ZrSiC2 (space group Cm) (external pressure of 6 GPa) was studied in DFT-LDA (remark: doubtful: the gap is so narrow that the bands may be inverted), where its hole eff. mass (directional harmonic avg.) equals 1.570 mₑ.
Within GGA-PBE, Ag3Cu3N2 (silver copper nitride) (space group P-4m2) (under uniaxial strain of +1.5% in the [110] direction) is found to have a hole eff. mass (directional harmonic avg.) of 0.269 mₑ, a strain energy per atom of 0.516 meV atom⁻¹ and an axial stress under uniaxial loading (tensile positive) of 0.681 GPa.
Within GGA-PBE, Sr2ZrTiO6 (strontium zirconium titanium oxide) (space group Pmm2) (fixed Ba2ZrTiO6 cell) (remark: doubtful) is found to have a hole eff. mass (directional harmonic avg.) of 1.603 mₑ.
Al2B3N3P2 (space group Cm) (external pressure of 15 GPa) was studied in r²SCAN (remark: doubtful), where its hole eff. mass (directional harmonic avg.) equals 0.432 mₑ.
Within r²SCAN, cubic TiBaO3 (space group Pm-3m) (-1.5% isotropic strain within the (001) plane) is found to have a hole eff. mass (directional harmonic avg.) of 1.125 mₑ.
Ba2SrTi3O9 (space group Cmmm) (+2.4% uniaxial strain along [100]) was studied in r²SCAN, where its hole eff. mass (directional harmonic avg.) equals 1.212 mₑ, its strain energy per atom equals 6.226 meV atom⁻¹ and its axial stress under uniaxial loading (tensile positive) equals 6.844 GPa.
Within GGA-PBEsol, Si5GeN8 (space group Cc) (+1% biaxial strain in the (001) plane) (remark: doubtful) is found to have a hole eff. mass (directional harmonic avg.) of 1.345 mₑ.
La4Y2O9 (lanthanum yttrium oxide) (space group C2/m) was studied in GGA-PBEsol, where its hole eff. mass (directional harmonic avg.) equals 1.769 mₑ.
Within PBE+D3(BJ), WSeTe (space group P63mc) (under uniaxial strain of +2% in the [11-20] direction) is found to have a hole eff. mass (directional harmonic avg.) of 0.893 mₑ, a strain energy per atom of 4.222 meV atom⁻¹ and an axial stress under uniaxial loading (tensile positive) of 3.005 GPa.
GeSi5 (space group P3m1) (+1% isotropic strain within the (0001) plane) was studied in GFN1-xTB (tight binding), where its hole eff. mass (directional harmonic avg.) equals 0.351 mₑ, its strain energy per atom equals 2.429 meV atom⁻¹ and its mean in-plane normal stress in the tension-positive convention equals 1.705 GPa.
ordered Sn0.25Si0.75C (space group P-43m) (under uniaxial strain of -1.6% in the [111] direction) was studied in r²SCAN, where its hole eff. mass (directional harmonic avg.) equals 0.609 mₑ, its strain energy per atom equals 4.301 meV atom⁻¹ and its axial stress under uniaxial loading (tensile positive) equals -7.469 GPa.
ordered Hg0.25Zn0.75Te (space group P3m1) was studied in GGA-PBEsol, where its hole eff. mass (directional harmonic avg.) equals 0.133 mₑ.
ZnCr2O4 (zinc chromium oxide) (space group I41/amd) (+1.5% isotropic strain within the (001) plane) was studied in GGA-PBEsol, where its hole eff. mass (directional harmonic avg.) equals 2.398 mₑ, its maximum local spin moment equals 2.699 Bohr magnetons, its strain energy per atom equals 3.393 meV atom⁻¹ and its mean in-plane normal stress in the tension-positive convention equals 3.797 GPa.
Within DFT-LDA, ordered GeS0.5Se0.5 (space group P21/m) (+3% shear deformation between [100] and [010]) is found to have a hole eff. mass (directional harmonic avg.) of 0.426 mₑ, a strain energy per atom of 3.077 meV atom⁻¹ and a shearing stress (τ) of 1.612 GPa.
Within GGA-PBE, HfZrTi2O8 (hafnium zirconium titanium oxide) (space group C222) (under uniaxial strain of +0.8% in the [001] direction) (remark: doubtful) is found to have a hole eff. mass (directional harmonic avg.) of 2.579 mₑ.
An atomically thin sheet of CdF2 (cadmium fluoride) (+3% equibiaxial in-plane strain) was studied in DFT-LDA (remark: doubtful), where its hole eff. mass (directional harmonic avg.) equals 1.716 mₑ.
Within GGA-PBEsol, In3AlO6 (space group Cm) (remark: doubtful) is found to have a hole eff. mass (directional harmonic avg.) of 1.999 mₑ.
Y2ScAlO6 (space group P-6m2) (at 9 GPa) was studied in AM05, where its hole eff. mass (directional harmonic avg.) equals 1.360 mₑ.
MgCdZn2Te4 (space group P3m1) was studied in GGA-PBEsol, where its hole eff. mass (directional harmonic avg.) equals 0.234 mₑ.
Within GGA-PBE, PbTiO3 (space group Pm-3m) (on the lattice of PbZrO3) (remark: doubtful) is found to have a hole eff. mass (directional harmonic avg.) of 1.903 mₑ.
Within SCAN, ordered Ge0.25Si0.75O2 (space group P312) (remark: doubtful) is found to have a hole eff. mass (directional harmonic avg.) of 2.133 mₑ.
Within GGA-PBE, Cs2Se (cesium selenide) (space group P63/mmc) (external pressure of 0.5 GPa) (remark: doubtful) is found to have a hole eff. mass (directional harmonic avg.) of 0.919 mₑ.
Experiment gives unstrained SiC (6H, P63mc) a hole mass of 1 m_e (single overall value). Within DFT-LDA, 15R-SiC (space group R3m) (+2.4% isotropic strain within the (0001) plane) is found to have a hole eff. mass (directional harmonic avg.) of 0.533 mₑ.
Within GFN1-xTB (tight binding), GeSi5C6 (space group P3m1) (fixed SnSi5C6 cell) is found to have a hole eff. mass (directional harmonic avg.) of 0.902 mₑ.
Within DFT-LDA, Sc2GaBN4 (space group Pm) (fixed GaAl2BN4 cell) is found to have a hole eff. mass (directional harmonic avg.) of 1.419 mₑ.
ZrSi3C4 (space group P3m1) was studied in GGA-PBEsol, where its hole eff. mass (directional harmonic avg.) equals 0.213 mₑ.
ordered In0.5Al1.5O3 (space group R3) was studied in GGA-PBE, where its hole eff. mass (directional harmonic avg.) equals 2.241 mₑ.
ZrHfGe2O8 (space group Amm2) (fixed HfZrTi2O8 cell) was studied in GGA-PBE (remark: doubtful), where its hole eff. mass (directional harmonic avg.) equals 2.161 mₑ.
In experiments on Cu2O (Pn-3m), the hole mass is 0.58 m_e (cyclotron resonance). Cu2O (space group Pn-3m) was studied in DFT-LDA, where its hole eff. mass (directional harmonic avg.) equals 0.307 mₑ.
Within GGA-PBE, argutite (GeO2) (+4.5% shear deformation between [110] and [001]) is found to have a hole eff. mass (directional harmonic avg.) of 1.346 mₑ, a strain energy per atom of 8.009 meV atom⁻¹ and a shearing stress (τ) of 5.845 GPa.
Within PBEsol+D3, Na4K4SiGe3As8 (space group C2) (-2.4% isotropic strain within the (001) plane) (remark: doubtful) is found to have a hole eff. mass (directional harmonic avg.) of 1.211 mₑ.
Within revPBE, KBiTi2O6 (potassium bismuth titanium oxide) (space group Fm-3m) (external pressure of 2 GPa) (remark: doubtful) is found to have a hole eff. mass (directional harmonic avg.) of 1.403 mₑ.